Calculated properties

We ran PBEsol on ordered FeSi₀.₂₅Ge₀.₇₅ (Cm) (spins ferromagnetic) and found that its magnetization M is 0.6 μB per atom. When Sc₂O₃ (scandium sesquioxide) (Pbcn) is calculated with LDA (remark: doubtful: it includes the strain energy of another functional's geometry), the energy difference ΔE with respect to the Pbca phase is 9.420 meV/atom. When Cr₃Ni (Pm3̄n) is calculated with LDA, the DOS within ~0.2 eV of EF is 1.432 states/eV per atom. When ordered Sn₀.₅Ge₁.₅Pb₃ (R3m) is calculated with LDA, the heat of formation is 0.2 eV/atom. When HfTiZr₂Ni₂Si₆ (Cm) is calculated with r2SCAN, the DOS within ~0.4 eV of EF is 0.571 states/eV per atom. We ran PBEsol+SOC on BaCuO₂ (barium cuprate) (P4/nmm) and found that its magnetization M is 0.1 μB per atom. When LuZn₂Ga (Cmcm) is calculated with PET-OMat-S (machine-learned potential), the volume is 18 A^3/atom. When Ni₃Te₄ (R3̄m) is calculated with MACE-MPA-0 (machine-learned potential), the heat of formation is -0.2 eV/atom. When ordered AlSb₀.₂₅As₀.₇₅ (Amm2) is calculated with PBEsol, the reciprocal of the direction-averaged inverse hole effective mass is 0.221 m_e, the VRH shear modulus G is 35.90 GPa, the isotropic Young's modulus in the Voigt–Reuss–Hill (VRH) scheme is 91.18 GPa, the Poisson's ratio from the Hill-averaged bulk and shear moduli is 0.270 and the HV (empirical estimate) is 5.422 GPa. We ran r2SCAN on CsMnBr₃ (caesium manganese bromide) (P6₃/mmc) (+2% biaxial strain in the (0001) plane, other dimensions held) (remark: not the ground state) and found that its maximum spin magnetic moment on a single atom is 4.605 μ_B, its mL (most magnetic element) is 0.013 μ_B, its energy difference ΔE with respect to the unstrained lattice is 2.724 meV/atom and its mean biaxial stress (tension positive) is 0.611 GPa. As measured, unstrained CsMnBr3 (CsNiCl3 type, P63/mmc) has an ordered moment of 3.5 μB (for Mn, 4.5 K). We ran PBEsol on MgPtGa (P6̄2m) and found that its 589 nm reflectivity is 75.18 %, its refractive index at 589 nm is 1.878, its absorption index k at 589 nm is 4.689, its refractive index at 193 nm is 1.007 and its absorption index k at 193 nm is 1.605. We ran r2SCAN on CuNi (Pmma) (on the lattice of CuPt) and found that its magnetization M is 0.3 μB per atom. When HfRhNiZn (I4̄m2) is calculated with LDA, the DOS within ~0.2 eV of EF is 0.362 states/eV per atom and the average vF is 5.494 10⁵ m/s. When C₃₀H₁₈ (C2/c) (at 2 GPa) is calculated with r²SCAN+D3(BJ), the electron effective mass m* is 0.94 m_e. We ran PBEsol on Ba3Sc2O7 (I4/mmm) (remark: doubtful: the average over energy may be far from the value at the Fermi level itself, and can even change the other way) and found that its DOS within ~0.4 eV of EF is 0.933 states/eV per atom. When CuAl₂S₃I (Cm) (+4.5% uniaxial strain along [100], other dimensions held) is calculated with HSE03, the computed direct gap Eg,dir is 2.522 eV. When Ta₅C₃P₂ (R3̄m) is calculated with r²SCAN+SOC (remark: doubtful: it includes the strain energy of another functional's geometry), the heat of formation is -0.8 eV/atom. When TiVSi (P4/nmm) is calculated with PBEsol+DMFT, the largest long-lived d-shell local moment in the paramagnetic state is 0.143 μ_B, the maximum instantaneous local moment of a d shell is 1.833 μ_B and the quasiparticle mass enhancement factor m*/mb is 1.220. When ordered RuGe₀.₅Si₀.₅ (P2₁) (+2.4% biaxial strain in the (010) plane) is calculated with r2SCAN, the longest Ru–X distance (X = first-shell neighbor) is 2.996 Å and the strain component in the direction normal to (010) is -2.338 %. We ran HSE06+D3(BJ) on C₂H₂N₂S (Pnma) (at 4 GPa) and found that its computed direct gap Eg,dir is 3.053 eV. We ran r2SCAN on TiFe₂CoNi (P4mm) and found that its magnetization M is 1.6 μB per atom. When MgZrF₆ (magnesium fluorozirconate) (P4/mmm) (+2.4% biaxial strain in the (001) plane) is calculated with OFR2, the computed bandgap is 0.0 eV. We ran SevenNet-0 (machine-learned potential) on Pb₅Ge₃O₈ (I4mm) and found that its heat of formation is -1.2 eV/atom. We ran PET-OMAD-S (machine-learned potential) on Li2InGaSe2Te2 (P1) and found that its heat of formation is -0.7 eV/atom.